Calculations on Ti<sub>3</sub>Ni (P4/mmm, #123) with r2SCAN+rVV10 yield a volume of 15.0 Å³/atom. Calculations on a Cu-for-Mn substitution (Cu<sub>Mn</sub>) in MoMnFeAl (P4mm, #99) (1/8 substitution) with DFT-LDA yield a density of states within about 0.4 eV of the Fermi level of 0.705 states/eV per atom. With r2SCAN meta-GGA, we obtain for a neutral C vacancy (Vac<sub>C</sub>) (next to 3 Nb and 3 V) in Nb<sub>4</sub>VC<sub>2</sub>N<sub>3</sub> (P3m1, #156) (40-atom simulation cell) a density of states within about 0.4 eV of the Fermi level of 0.438 states/eV per atom. Calculations on Au<sub>3</sub>Ag<sub>2</sub>Sn<sub>2</sub> (C2/m, #12) with DFT (PBEsol) yield a shortest distance between two atoms of 2.794 Å. With PBEsol+DMFT, we obtain for a Mn-for-W substitution (Mn<sub>W</sub>) in tungsten diarsenide (C2/m, #12) (1/12 substitution) a largest lasting moment of a d shell in the paramagnet of 2.604 μB and a largest instantaneous moment of a d shell of 3.025 μB. With HISS, we obtain for a sheet of YClBr<sub>2</sub> (C2/m, #12) (3 layers thick) an ionization potential of 8.78 eV. With r2SCAN+rVV10, we obtain for a (100)-oriented Hf<sub>3</sub>CoGe<sub>2</sub> surface (Pnma, #62) (10.5 Å thick) a work function of 4.25 eV. With PBEsol+DMFT, we obtain for Hf3Mn2Ir (P4/mmm) a largest lasting moment of a d shell in the paramagnet of 0.394 μB, a largest instantaneous moment of a d shell of 1.841 μB and a mass enhancement of the quasiparticles of 1.366. Calculations on a neutral Ti vacancy (V<sub>Ti</sub>) in ZrTi<sub>2</sub>Fe<sub>3</sub> (P4/mmm, #123) (54-atom supercell, referenced to the pure elements) with AM05 (remark: doubtful: it includes the strain energy of another functional's geometry) yield a formation energy of 4.46 eV. With PET-OMat-S+D3(BJ) (machine-learned potential), we obtain for Cs<sub>2</sub>Ge<sub>3</sub>Te<sub>5</sub> (C2/m, #12) (remark: without LO-TO splitting) a highest zone-center phonon of 206 cm-1. With DFT-LDA, we obtain for HfNiGe (Pnma, #62) (remark: doubtful: it includes the strain energy of another functional's geometry) a formation energy of -0.80 eV/atom. Calculations on ordered Cs<sub>0.5</sub>Rb<sub>0.5</sub>Na<sub>2</sub>As<sub>0.5</sub>P<sub>0.5</sub> (C2, #5) with r2SCAN meta-GGA yield a volume of 31.8 Å³/atom.